r2SCAN+rVV10 run on 1T-NbTe₂ finished: shear modulus = 24.8 GPa, elastic modulus (E) = 60.0 GPa, Poisson's ratio ν = 0.21, density = 7.09 g/cm³, incompressibility K = 29.8 GPa, universal anisotropy index (5G_V/GR + KV/KR − 6) = 2.0 [measured: NbTe2 (C2/m): density = 7.6 g/cm³]
HSE06 run on AgHgI₂ (No. 2) finished: calculated Eg^dir = 2.86 eV, calculated E_gap with SO coupling = 2.30 eV, calculated direct gap Eg,dir with spin-orbit coupling included = 2.68 eV